Calculated properties

rev-vdW-DF2 with spin-orbit coupling predicts that parallel-stacked bilayer ZnCl2 of CdI2 type with AbC–AbC layer sequence (sites labeled bottom to top, uppercase for anions and lowercase for cations) (remark: not checked against measurements) has a valence band maximum relative to the vacuum above (at Γ) of -7.918 eV, a share of the valence band maximum on layer 1 from the bottom of 50 %, a share of the valence band maximum on layer 2 from the bottom of 50 %, a conduction band minimum relative to the vacuum above (at Γ) of -3.682 eV, a share of the conduction band minimum on layer 1 from the bottom of 50 % and a share of the conduction band minimum on layer 2 from the bottom of 50 %.
PBEsol (partly with r2SCAN force constants) + T-matrix and Boltzmann transport gives Au at the Zn position (Au_Zn) in wurtzite ZnO in No. 186 (q = +1, Au displaced from the lattice site, without electron-phonon scattering, isotropic average) (remark: the same calculation in r2SCAN missed its lab check on dopants that give free carriers; the defect's scattering is probably a little low; sensitive to a small gap between the defect's levels) a lattice thermal conductivity at 300 K (1e17 defects/cm³) of 46.3 W/(m K), a lattice thermal conductivity at 300 K (1e18 defects/cm³) of 45.6 W/(m K), a lattice thermal conductivity at 300 K (1e19 defects/cm³) of 40.4 W/(m K), a lattice thermal conductivity at 300 K (1e20 defects/cm³) of 25.5 W/(m K) and a lattice thermal conductivity at 300 K (1e21 defects/cm³) of 9.49 W/(m K).
r2SCAN+rVV10//rev-vdW-DF2 predicts that cyclo[CH(SiI)CHCHCHCH] adsorbed on Mo/Si-terminated tetragonal MoSi2(110) (remark: the same calculation in rev-vdW-DF2 missed its lab check; some starts fell apart, so it may be short-lived) has a formation energy (against HI(g), SiH4(g), CH4(g) and H2(g)) of 3.38 eV.
rev-vdW-DF2 predicts that the reaction CH3CH2I* → CH2CH2I* + H* on Ru(0001) precovered with 1.9 (Cp) per nm² (1.59 nm² cell) (remark: this method missed its lab check on clean surfaces' barriers; the saddle is mainly another motion than the bond's breaking; a reactant or product has no intact minimum; further bonds break past the saddle) has an activation barrier from the adsorbed reactant of 0.13 eV.
HSE06 gives Cd at the B position (Cd_B) in monoclinic Al7BN8 in No. 8 (ordered alloy) (remark: a charge may not be stable; not checked against measurements) an emission width at 300 K (electron capture at charge 0) of 0.53 eV.
transition-state theory with Eckart tunneling on CCSD(T)//ωB97X-D3(BJ) gives the protolytic elimination of HF from SiFI3 + HI to form SiI4 in the gas phase (remark: the same calculation in ωB97M-V missed its lab check on rates; its basis overbinds saddles with such heavy atoms, so the barrier is probably too low) a log10 of the rate constant in cm³ molecule⁻¹ s⁻¹ (100 °C, high-pressure limit) of -40.4, a log10 of the rate constant in cm³ molecule⁻¹ s⁻¹ (200 °C, high-pressure limit) of -34.7, a log10 of the rate constant in cm³ molecule⁻¹ s⁻¹ (300 °C, high-pressure limit) of -30.9 and a log10 of the rate constant in cm³ molecule⁻¹ s⁻¹ (400 °C, high-pressure limit) of -28.3.
ωB97X-D3(BJ) predicts that the ligand-exchange pathway from GeH3Cl + BH3 to GeH4 + BH2Cl in the gas phase has a Ge-H distance (new bond in the first product) of 1.53 Å, a Ge-H Mayer bond order (new bond in the first product) of 0.96 and a Hirshfeld charge on the Ge in the first product of 0.24 e.
RPBE+D4 gives Al at the coincidence interface of Cu(111) with two sheets of 2H-MoS2 (one solute atom per 1.04 nm², matched at 19:12 surface cells, rotated by 6.6°, MoS2 strained by -0.2% and -0.2%) (remark: not checked against measurements; an idealized interface, with no sites tried inside the MoS2) a segregation energy from a substitutional site in bulk Cu (negative if bound) (most stable site) of 0.04 eV.
PBE0-D3(BJ)//ωB97X-D3(BJ) gives the gas-phase protonolysis MoOCl3 + (CH3)2NNH2 → MoO(CH3N(CH3)NH)Cl2 + HCl (remark: the same calculation in ωB97M-V missed its lab check on transition metals' reaction enthalpies) a reaction enthalpy at 298 K of -48.3 kJ/mol.
r2SCAN with a full core hole predicts that an O atom (neighbours Ga at 1.83 Å (which has 4 O), Ga at 1.86 Å (5 O), Zn at 2.24 Å (4 O)) in a-In–Ga–Zn–O with cation ratio In:Ga:Zn = 2:3:1 (defect-free, melt-quenched sample 2, broadened by 1 eV, energy scale aligned to the experimental peak of ZnO) (remark: such values missed their lab check; a learned potential made the glass) has an onset of the O K-edge absorption (where the cross-section reaches 0.25 Mb) of 532.35 eV, a centroid of the O K-edge absorption (over 528 to 548 eV) of 538.51 eV, a peak energy of the O K-edge absorption (1st of 2 peaks) of 534.0 eV and a peak energy of the O K-edge absorption (2nd of 2 peaks) of 537.2 eV.
DLPNO-CCSD(T)/CBS//B3LYP-D4 plus ωB97M-V/SMD solvation predicts that HF2⁻-mediated Si–Si scission of SiH3-SiH3 (a cluster representing silicon) in aqueous medium (2 extra explicit H2O, [etchant] = 1 M, associative pathway) (remark: this method missed its lab check; the change with temperature is unreliable) has a log10 of the Eyring rate per bond in s⁻¹ (80 °C, 1 mol/L of etchant) of -4.2.
r2SCAN predicts that an In atom (bonded to 6 O; 2.90 Å from the defect) at interstitial H (charge +1; as a hydroxyl; nearest metals In at 2.7 Å, Zn at 2.7 Å, In at 2.8 Å, In at 2.9 Å and In at 3.2 Å) in amorphous oxide of In and Zn in the atomic ratio 5:1 (remark: not checked against measurements; a learned potential made the glass; includes a lasting rearrangement of the glass; without the cell's charged background, about 0.2 eV higher per unit of positive charge; with the core hole its sign may differ) has an initial-state In 1s binding-energy shift (relative to its element's mean in the defect-free film) of 0.20 eV and an initial-state In 1s binding-energy shift (relative to the same atom without the defect) of 0.05 eV.
r2SCAN + harmonic transition-state theory gives an As• site back-bonded to two Ga and one As, near the interface of Al2O3 grown on As-terminated GaAs(001) (1.2 Å into the GaAs from interface 1, the upper As-terminated (001) face of GaAs against Al2O3, total charge 0, reaction: As-H → bare As + H in a nearby bond) (remark: one path at one site in one model; the products have a lower arrangement; only H's modes are counted; no tunnelling; not checked against measurements) a kinetic isotope effect on the reverse rate, hydrogen over deuterium (at 125 °C) of 1.7 and a kinetic isotope effect on the reverse rate, hydrogen over deuterium (at 400 °C) of 1.5.
r2SCAN+rVV10 gives a 3-atom Al cluster on monolayer 1T-HfS2 (lowest heaped or upright form) (remark: the heaped form may be barely stable, or a saddle) a shortest Al-Al distance within the cluster of 2.82 Å, a shortest distance to a surface S atom of 2.42 Å, a net Bader charge on the cluster of 2.65 e, a net Hirshfeld spin moment on the cluster of 0.0 μB and an adhesion energy against the free cluster frozen in this shape (positive if bound) of 3.21 eV.
LDA predicts that polar orthorhombic (Pca21) Hf0.75Zr0.25O2 with Mg on 6.25% of the cation sites and compensating vacancies on 3.12% of the O sites (zero stress, single Hf23Zr7Mg2O62 SQS, single domain, axis 1 ∥ long axis, axis 3 ∥ P (fluorite reference)) (remark: not checked against measurements) has a piezoelectric constant e33 of -0.93 C/m², a piezoelectric constant e31 of -0.41 C/m², a piezoelectric constant e32 of -1.02 C/m², a piezoelectric constant e15 of 0.07 C/m² and a piezoelectric constant e24 of 0.75 C/m².
r2SCAN gives an O atom (bonded to 2 Ga and 2 Zn; 3.57 Å from the defect) at an O vacancy holding two H (charge +2; as one H on metal and a hydroxyl; the missing O was bonded to 2 Ga and 1 Zn; nearest metals Ga at 1.5 Å, Zn at 2.4 Å, Ga at 2.5 Å, Zn at 3.1 Å and Zn at 3.3 Å) in amorphous oxide of Ga and Zn in the atomic ratio 1:1 (remark: such values missed their lab check; a learned potential made the glass) a quadrupole coupling C_Q of ¹⁷O of 2.41 MHz and a field-gradient asymmetry η of 0.59.
TASK predicts that an As vacancy near the interface of Al2O3 on As-terminated In0.5Ga0.5As(001) (at 6.8 Å into In0.5Ga0.5As off interface 1, the As-terminated In0.5Ga0.5As (001) upper face bordering Al2O3, with bonds to 2 Ga and 2 In) (remark: one site in one model; the same calculation in HSE06 missed its lab check) has an effective correlation energy U (charge +2) of -0.53 eV, an effective correlation energy U (charge +1) of 1.49 eV and an effective correlation energy U (charge 0) of 0.03 eV.
HSE06 on r2SCAN+rVV10 geometries predicts that polar o-HfO2 co-doped on the cation sublattice with Y (6.25%) and Ta (6.25%) (ε_xx = ε_yy = -2% referred to the polar phase's (001) plane, this phase's own lowest-energy orientation, one SQS realization, Hf28Y2Ta2O64) (remark: not checked against measurements) has a computed band gap (counting any defect levels) of 5.38 eV.
HSE06 (relaxed in HSE06) predicts that interstitial oxygen in amorphous indium gallium zinc oxide (In:Ga:Zn = 3:2:1) (site where the defect resides as a peroxide in charge state 0, first O coordinated by In (2.28, 2.43, 2.49 Å), second O by In (2.14, 2.20, 2.43 Å)) (remark: a learned potential made the glass; not checked against measurements, and a related check on crystals missed; the RPA puts such levels lower in energy; one site in one model) has a transition level below conduction band (0/-2) of 1.40 eV.
r2SCAN predicts that Ni at the Al position (Ni_Al) in rhombohedral AlLaO3 (most favourable atomic arrangement for each defect charge) (remark: rough, as the host's stress is far from linear; not checked against measurements) has a pressure coefficient of the transition level's height above the valence band (+1/0) of 18 meV/GPa and a pressure coefficient of the transition level's depth below the conduction band (+1/0) of -24 meV/GPa.
r2SCAN+rVV10//rev-vdW-DF2 predicts that Rh(CH2CHCH2)(CO)2* dissociation to Rh(CH2CHCH)(CO)2* and H* on the Al/Rh-terminated RhAl(110) surface at a preadsorbed CH2CHCH2 coverage of 2.0 nm⁻² (A = 1.01 nm²) (remark: the same calculation in rev-vdW-DF2 missed its lab check on clean surfaces' barriers) has an activation barrier from the adsorbed reactant of 0.97 eV, an energy of the transition state relative to the gas-phase reactant of -2.26 eV and an energy of the transition state less that on the clean surface, both relative to the gas of -0.04 eV.
a mean-field microkinetic model on optB88-vdW//rev-vdW-DF2 (worse than guessing on published processes) predicts that thermal ALD of CuAl2 on Al/Cu-terminated θ-CuAl2(101) from [CuI]3, then AlI3, then H2 (doses: 10 Pa for 2 s then 100 Pa for 10 s then 100 Pa for 10 s, with 5 s purges) (remark: this model missed its lab check; growth may be false or begin too cold, as the functionals may put it too far downhill; growth from the precursor alone may be false; saturation is unsure, as dense layers rebuild the surface; unlimited, CVD-like growth from an endless supply of gas, off the film's composition, with solid CuI favoured) has a net Al growth per cycle (100 °C) of 0.00 atoms/nm², a net Cu growth per cycle (100 °C) of 2.0 atoms/nm², a net Al growth per cycle (200 °C) of 0.00 atoms/nm² and a net Cu growth per cycle (200 °C) of 430 atoms/nm².
rev-vdW-DF2 predicts that an ordered monolayer of the aminosilane C16H37NSi (O-H* + R-SiMe2(NMe2) → O-SiMe2R* + HNMe2, R = dodecyl) on hydroxylated monoclinic ZrO2(-111), with 4.5 bridging OH per nm² (2.25 molecules per nm², 1 per cell) (remark: not checked against measurements; includes a rearrangement of the surface) has a reaction energy per molecule (from the uncoated surface and the gas, negative if favourable) of -1.73 eV and a reaction energy per area (from the uncoated surface and the gas, negative if favourable) of -3.9 eV/nm².
HISS + one-dimensional multiphonon theory with HSE06 coupling gives interstitial H (H_i) in zinc-blende ZnS (N↑ − N↓ equivalent to 0 μB at q = +1 and 1 μB at q = 0) (remark: a lower electronic state was found; one charge is never the lowest (negative U); one vibration describes it poorly; from an extrapolated curve; other routes probably dominate; such values missed their lab check badly, and real capture can be far faster) a direct multiphonon capture cross-section at 300 K (electron capture at charge +1) of 2.4e-17 cm².
PBEsol on HSE06 geometries gives La at the Hf position (La_Hf) in polar orthorhombic HfO2 in No. 29 (charge +1, spin 1, about C1 symmetry, nucleus: Hf with 7 O at 2.03 to 2.26 Å, 8.28 Å from the atom with the most spin) (remark: a lower, rearranged state exists; the defect's images may have set the spin's place; the electron may be partly the host's own) a net spin on the atom (in its Voronoi cell) of 0.007 electrons.
r2SCAN on HSE06 geometries gives Ag at the Si position (Ag_Si) in zinc-blende SiGe in No. 216 (an ordered alloy, charge -2, spin 1/2, about C1 symmetry, nucleus: Ge with 4 Si at 2.40 to 2.41 Å, 3.89 Å from the atom with the most spin) a net spin on the atom (in its Voronoi cell) of 0.030 electrons.
r2SCAN+rVV10 on rev-vdW-DF2 geometries gives an ordered monolayer of the amine C6H7N (R-NH2 → RNH2*, R = phenyl) on bare Cu(100) (3.94 molecules per nm², 2 per cell) (remark: not checked against measurements; not every molecule is bonded to the surface) a reaction energy per molecule (from the uncoated surface and the gas, negative if favourable) of -1.05 eV.
HSE06+D3(BJ)//r2SCAN+rVV10 gives a single magnesium adatom on a bare GaN(10-10) surface (unreacted on the surface) (remark: the same calculation in r2SCAN+rVV10 missed its lab check; the intact adatom is only metastable) a binding energy against the free atom (positive if bound) of 1.76 eV.
PBEsol ΔSCF on r2SCAN+rVV10 geometries predicts that a Mo atom (in C5MoO5; bonded to 5 C, and to N and Si of the surface) of reacted Mo(CO)6 (split into C5MoO5 (on N and Si) and CO (on N and Si)) on bare β-Si3N4(0001) (coverage 0.67 per nm²) (remark: not checked against measurements; the surface is metastable, as it has a lower form; other products may be lower; less sure for a transition metal in a compound) has a core-level Mo 3d5/2 binding-energy shift (relative to Mo bonded to 6 C in gaseous hexacarbonylmolybdenum) of -0.95 eV.
r2SCAN with HSE06 band edges predicts that Pt at the Ta position (Pt_Ta) in Aurivillius-phase Ta2Bi2SrO9 in No. 36 (at the chemical-potential limit giving the lowest formation energy, Δμ(Pt) = -0.04 eV, Δμ(Ta) = -8.86 eV (elemental references)) (remark: an unsure finite-size correction; not checked against measurements) has a formation energy with Fermi level at valence band top (charge +5) of -1.93 eV.
r2SCAN+rVV10 gives a free-standing (001) film of 6 cation layers cut from monoclinic (P21/c) HfO2 (2×1 cell, bare, doped with 2 Lu for Hf and 1 O vacancy per 53 Å² cell, dopants in the outermost cation layer) (remark: not checked against measurements) a mean change on doping in the bond vectors of cation layer 1 (counted from the face near the dopants) of 0.67 Å, a mean change on doping in the bond vectors of cation layer 2 (counted from the face near the dopants) of 0.17 Å, a mean change on doping in the bond vectors of cation layer 3 (counted from the face near the dopants) of 0.07 Å, a mean change on doping in the bond vectors of cation layer 4 (counted from the face near the dopants) of 0.04 Å, a mean change on doping in the bond vectors of cation layer 5 (counted from the face near the dopants) of 0.02 Å and a mean change on doping in the bond vectors of cation layer 6 (counted from the face near the dopants) of 0.01 Å.
r2SCAN gives interstitial H near the interface of SiO2 on GaN(1-100) (2.1 Å into the amorphous SiO2 from interface 1, bonded to 1 O at charge +1, bonded to 1 Ga at charge -1) (remark: one site in one model; the H stays a proton, with its electrons on the stack's own atoms; its depth differs with its charge; the same calculation in HSE06 missed its lab check) an effective correlation energy U (charge 0) of -0.10 eV.